1. YOF(0001) [R-3m] on top of Sb₂Te₂Se(0001) [R-3m]: r2SCAN+rVV10 work of separation 0.23 J/m², shortest distance across 3.25 Å, interface dipole 0.05 eV
2. Ni₃C(01-12) [R-3c] on top of BiNbO₄(110) [Pnna]: r2SCAN+rVV10 (remark: this method failed a lab check: work of separation) work of separation 1.68 J/m²
3. LiZn(111) [Fd-3m] on top of Si₃N₄(10-10) [P6₃/m]: r2SCAN+rVV10 (remark: this method failed a lab check: work of separation) work of separation 2.45 J/m²
4. RhSi(110) with a TiN(001) overlayer: r2SCAN+rVV10 work of separation 1.71 J/m², work of adhesion (at most twice the metal's surface energy) 1.71 J/m², contact angle 92 degrees, spacing 1.87 Å
5. AlGa₃N₄(010) [Cm] [wurtzite (11-20)] on top of TaVO₅(100) [Pnma]: r2SCAN+rVV10 work of separation 0.75 J/m², shortest distance across 1.81 Å, interface dipole -0.76 eV
6. Ca(100) [Fm-3m] on top of Fe₃Al(100) [Fm-3m]: r2SCAN+rVV10 work of separation 1.86 J/m², shortest distance across 3.11 Å, contact potential -1.23 eV
7. ZnTiO₃(10-14) [R-3] on top of Ba₂HfS₄(001) [I4/mmm]: r2SCAN+rVV10 work of separation 0.75 J/m², shortest distance across 2.38 Å, interface dipole 1.47 eV
8. TaN(100) [Fm-3m] on top of Cu₂SnTe₃(010) [Imm2]: r2SCAN+rVV10 work of separation 0.93 J/m², shortest distance across 2.83 Å, contact potential -1.60 eV